DFT results

reaction Ir(EtCp)(chd)* + O* → Ir(cyclo[C(CHCH3)CHCHCHCH])(chd)* + OH* on Ir(111) precovered with 5.0 O per nm², 1.61 nm² cell, chd: 1,3-cyclohexadiene / harmonic transition-state theory on r²SCAN+rVV10//rev-vdW-DF2 (remark: the same calculation in rev-vdW-DF2 missed its lab check on clean surfaces' barriers; an adsorbed state may be short-lived; may be too fast, as any rise to the separated fragments isn't counted) / log10(k_f/s⁻¹) at 200 °C, per site at unit coverages: 1.2 / log10(k_f/s⁻¹) at 300 °C, per site at unit coverages: 3.3 / log10(k_f/s⁻¹) at 400 °C, per site at unit coverages: 4.8